one-shot HSE06 on r²SCAN+rVV10 orbitals and geometries gives a freestanding (010)-oriented monoclinic Hf0.5Zr0.5O2 (P21/c) thin film with a thickness of 6 cation layers (layered Hf/Zr ordering, 2 adsorbed NH3 per face, 27 Å² surface cell) (remark: not checked against measurements) an E_surf (mean of both faces, relative to the crystal and free NH3 at 0 K) of 0.79 J/m2, an energy with respect to the bulk monoclinic (P21/c) phase and isolated NH3 at 0 K of 217.1 meV per cation and a reaction energy per NH3 taken up by the bare film (negative if exothermic) of -0.472 eV.